Calculated properties

r2SCAN+rVV10 run on a free-standing (011) film of 12 cation layers cut from antipolar orthorhombic (Pbca) Hf0.5Zr0.5O2, indexed on a 10.0 × 5.2 × 5.1 Å cell, Hf and Zr in alternate planes, bare (remark: not checked against measurements) finished: interlayer separation Δz between cation planes 7 and 8 (plane 1 on the higher-vacuum-level side) = 1.815 Å, interlayer separation Δz between cation planes 8 and 9 (plane 1 on the higher-vacuum-level side) = 1.823 Å, interlayer separation Δz between cation planes 9 and 10 (plane 1 on the higher-vacuum-level side) = 1.818 Å, interlayer separation Δz between cation planes 10 and 11 (plane 1 on the higher-vacuum-level side) = 1.880 Å, interlayer separation Δz between cation planes 11 and 12 (plane 1 on the higher-vacuum-level side) = 1.633 Å